Cs2LiInI4 (No. 10); DFT-PBEsol; elastic Debye temperature 108.0 K
Zr2TaRu6Al3 (No. 65); DFT-PBEsol; elastic Debye temperature 423.2 K
GaSiO3 (No. 162); DFT-PBEsol; elastic Debye temperature 616.2 K
Rb2ThPbSeS3 (No. 6); DFT-HSE06; elastic Debye temperature 210.1 K
Cd2GeSiAs4 (No. 121); DFT-PBEsol; elastic Debye temperature 243.6 K
Cu3NbSe2Te2 (No. 35); DFT-PBEsol; elastic Debye temperature 231.0 K
K2H2Se (No. 15); DFT-PBEsol; elastic Debye temperature 203.9 K
Fe3CoNi2Zn2N2 (No. 69); PET-OMat-S (machine-learned potential); elastic Debye temperature 476.0 K
SrCaPt2Ga (No. 44); DFT-PBEsol; elastic Debye temperature 239.6 K
TaRuRhAl (No. 119); DFT-PBEsol; elastic Debye temperature 401.6 K
CuAlGaO4 (No. 74); MACE-MPA-0 (machine-learned potential); elastic Debye temperature 522.5 K
ordered ScSe0.5Te0.5 (No. 166); DFT (LDA); elastic Debye temperature 329.4 K